First-principles data

Within PBEsol, BeZnSnSiAs₄ (space group No. 82) (remark: without LO-TO splitting) is found to have a highest-frequency Γ mode without LO–TO splitting of 489 cm⁻¹.